Simulation summary

| formula | space group | theory | near-Fermi-level density of states (DOS, window half-width ≈ 0.4 eV) [states/eV per atom] |
|---|---|---|---|
| Ti2SiMoC4 | P3m1 | HSE12 | 0.242 |